DFT (r2SCAN) predicts that orthorhombic BeNi3B2 (Fmm2, #42) has an E_f of -0.3 eV atom⁻¹.